{"compound": "MnCo", "space_group": "Pm-3m", "system": "(110) surface, 7.9 Å film", "method": "optB86b-vdW", "net magnetic moment μ [μB/atom]": 1.93}
{"compound": "CaMgNi4O8", "space_group": "I-4", "method": "PBE", "net magnetic moment μ [μB/atom]": 0.29}